A C atom (in C2H5; bonded to 3 H and C) of reacted GaEt3 (split into C4H10Ga (on Al and N) and C2H5 (on Al)) on pristine AlN(10-10) (adsorbed at a surface density of 1.08 × 10¹⁴ per cm²) was studied in r2SCAN on r2SCAN+rVV10 geometries (remark: other products may be lower), where its Q_Bader of C (ground state) equals -0.06 e, its Bader charge on C in the core-hole state, including the charge of the hole equals -1.11 e and its adsorbate Bader electron gain in the core-hole state (overstates charge transfer) equals 0.15.

Within r2SCAN on r2SCAN+rVV10 geometries, a C atom (in CO; bonded to O, and to Ti of the surface) of the adsorbed product of the step CoCp(CO)2 → Co(C5H5)(CO)* + CO* on bare TiN(100) (coverage 0.86 per nm²) (remark: the product may have lower forms) is found to have a Q_Bader of C (ground state) of 0.92 e, a Bader charge on C in the core-hole state, including the charge of the hole of 0.23 e and an adsorbate Bader electron gain in the core-hole state (overstates charge transfer) of 1.12.

A C atom (in C11H10Co2O5; bonded to O and Co; one of 4 alike) of the adsorbed product of the step CCTBA → CO* + C11H10Co2O5* (CCTBA dissociates at its Co-C bond) on clean (-111) face of HfO2 in the monoclinic phase (adsorbed at a surface density of 0.76 × 10¹⁴ per cm²) was studied in r2SCAN on r2SCAN+rVV10 geometries (remark: the product may have lower forms), where its Q_Bader of C (ground state) equals 1.00 e and its range (max − min) of C 1s shifts over like atoms in the initial-state approximation equals 0.58 eV.

A C atom (in a molecule with no bond to the surface; bonded to H and 2 C; one of 6 alike) of intact adsorbed benzene on Cu(111) (clean surface) (adsorbed at a surface density of 1.14 × 10¹⁴ per cm²) was studied in r2SCAN on r2SCAN+rVV10 geometries (remark: a charge-transfer final state, so the main line may lie higher), where its Bader charge on C in the core-hole state, including the charge of the hole equals -1.28 e and its adsorbate Bader electron gain in the core-hole state (overstates charge transfer) equals 0.69.

A C atom (in C2H6Pt; bonded to 3 H and Pt, and to Ni of the surface) of reacted Pt(MeCp)Me3 (split into C2H6Pt (on Ni and Si), C6H7 (on Ni and Si) and CH3 (on Si)) on bare NiSi(010), in the setting Pnma, whose b is the shortest axis (coverage 0.89 per nm²) was studied in r2SCAN on r2SCAN+rVV10 geometries (remark: the thin slab distorts; the surface is metastable, as it has a lower form; other products may be lower), where its Q_Bader of C (ground state) equals -0.25 e, its Bader charge on C in the core-hole state, including the charge of the hole equals -1.12 e and its adsorbate Bader electron gain in the core-hole state (overstates charge transfer) equals 0.81.

A C atom (bonded to 2 O and C, and to Si of the surface) of intact adsorbed acetic acid on pristine β-Si3N4(10-10) (adsorbed at a surface density of 0.76 × 10¹⁴ per cm²) was studied in r2SCAN on r2SCAN+rVV10 geometries (remark: at best metastable, as a reacted form is lower; a bond of the surface opens), where its Q_Bader of C (ground state) equals 0.32 e, its Bader charge on C in the core-hole state, including the charge of the hole equals -0.34 e and its adsorbate Bader electron gain in the core-hole state (overstates charge transfer) equals 0.29.

Within r2SCAN on r2SCAN+rVV10 geometries, a C atom (bonded to 3 H and C; one of 3 alike) of intact adsorbed tBuOH on Rh(111) (clean surface) (adsorbed at a surface density of 1.01 × 10¹⁴ per cm²) is found to have a Q_Bader of C (ground state) of 0.02 e, a Bader charge on C in the core-hole state, including the charge of the hole of -1.11 e, an adsorbate Bader electron gain in the core-hole state (overstates charge transfer) of 0.33 and a range (max − min) of C 1s shifts over like atoms in the initial-state approximation of 0.18 eV.

A C atom (bonded to 3 H and C; one of 3 alike) of intact adsorbed (3-aminopropyl)triethoxysilane on amorphous Al2O3 surface at a coverage of 7.2 OH per nm² (adsorbed at a surface density of 0.45 × 10¹⁴ per cm²) was studied in r2SCAN on r2SCAN+rVV10 geometries (remark: one small patch, and a learned potential made the glass; the surface is metastable, as it has a lower form), where its Q_Bader of C (ground state) equals 0.03 e, its Bader charge on C in the core-hole state, including the charge of the hole equals -1.12 e, its adsorbate Bader electron gain in the core-hole state (overstates charge transfer) equals 0.06 and its range (max − min) of C 1s shifts over like atoms in the initial-state approximation equals 0.54 eV.

Within r2SCAN on r2SCAN+rVV10 geometries, a surface C atom (bonded to 3 H, and to C of the adsorbate; 1.2 Å above the adsorbate-free surface's top heavy atom) beside reacted acetone (turned into C4H9O (with CH3 from the slab, on Si)) on amorphous SiO2 with surface densities of 2.1 OSi(CH3)3 and 2.1 OH per nm² (adsorbed at a surface density of 0.69 × 10¹⁴ per cm²) (remark: one small patch, and a learned potential made the glass; the surface is metastable, as it has a lower form; other products may be lower) is found to have a Q_Bader of C (ground state) of 0.07 e and a Bader charge on C in the core-hole state, including the charge of the hole of -1.08 e.

Within r2SCAN on r2SCAN+rVV10 geometries, a C atom (bonded to 2 H, N and C; one of 2 alike) of intact adsorbed SiH3(NEt2) on ruthenium (0001) bearing a complete H adlayer in the fcc positions (adsorbed at a surface density of 0.99 × 10¹⁴ per cm²) is found to have a Q_Bader of C (ground state) of 0.32 e, a Bader charge on C in the core-hole state, including the charge of the hole of -0.75 e and an adsorbate Bader electron gain in the core-hole state (overstates charge transfer) of 0.44.

Within r2SCAN on r2SCAN+rVV10 geometries, a C atom (in C5MoO5; bonded to O and Mo) of reacted Mo(CO)6 (split into C5MoO5 (on Pd) and CO (on Pd)) on Pd(111) (clean surface) (adsorbed at a surface density of 0.95 × 10¹⁴ per cm²) (remark: other products may be lower; a charge-transfer final state, so the main line may lie higher) is found to have a Bader charge on C in the core-hole state, including the charge of the hole of 0.31 e and an adsorbate Bader electron gain in the core-hole state (overstates charge transfer) of 0.94.

Os replacing Si (OsSi) in 4H-SiC (4H polytype, charge 0, on the Si site with 4 C at 1.89 to 1.90 Å, atom: C with 3 Si at 1.88 Å and 1 Os at 1.99 Å, 2.0 Å from the defect) was studied in r2SCAN, where its QTAIM atomic charge of C in the ground state equals -2.22 e and its shift in the QTAIM atomic charge of C from its value in the defect-free crystal equals 0.51 e.

Within r2SCAN on r2SCAN+rVV10 geometries, a C atom (in C2H4O2; bonded to 2 O and C, and to Si of the surface) of reacted acetic acid (inserted into a surface Si-Si bond) on bare Si(111), with adatoms and rest atoms (2×2) (coverage 0.65 per nm²) (remark: the real surface's full reconstruction is left out; other products may be lower) is found to have a Q_Bader of C (ground state) of 0.47 e, a Bader charge on C in the core-hole state, including the charge of the hole of -0.26 e and an adsorbate Bader electron gain in the core-hole state (overstates charge transfer) of 0.45.

A C atom (in C4H10AlO; bonded to 3 H and C; one of 2 alike) of reacted AlMe2(OiPr) (split into C4H10AlO (on Ge and Si) and CH3 (on Si)) on bare Si0.5Ge0.5(100) slab with surface dimers buckled in a p(2 × 2) pattern (adsorbed at a surface density of 0.82 × 10¹⁴ per cm²) was studied in r2SCAN on r2SCAN+rVV10 geometries (remark: one random arrangement of the alloy; other products may be lower), where its Q_Bader of C (ground state) equals -0.01 e, its Bader charge on C in the core-hole state, including the charge of the hole equals -1.13 e, its adsorbate Bader electron gain in the core-hole state (overstates charge transfer) equals 0.18 and its range (max − min) of C 1s shifts over like atoms in the initial-state approximation equals 0.31 eV.

A C atom (bonded to N and 2 C, and to Pt of the surface) of intact adsorbed aniline on Pt(111) (clean surface) (adsorbed at a surface density of 0.94 × 10¹⁴ per cm²) was studied in r2SCAN on r2SCAN+rVV10 geometries, where its Q_Bader of C (ground state) equals 0.47 e, its Bader charge on C in the core-hole state, including the charge of the hole equals -0.72 e and its adsorbate Bader electron gain in the core-hole state (overstates charge transfer) equals 0.92.

A C atom (in C7H9Ru; bonded to 3 C and Ru) of the adsorbed product of the step Ru(EtCp)2 → Ru(EtCp)* + EtCp* on O-covered Ir(111) (0.25 ML, fcc sites, 2×2) (adsorbed at a surface density of 0.98 × 10¹⁴ per cm²) was studied in r2SCAN on r2SCAN+rVV10 geometries (remark: the product may have lower forms), where its Q_Bader of C (ground state) equals -0.15 e, its Bader charge on C in the core-hole state, including the charge of the hole equals -1.20 e and its adsorbate Bader electron gain in the core-hole state (overstates charge transfer) equals 0.86.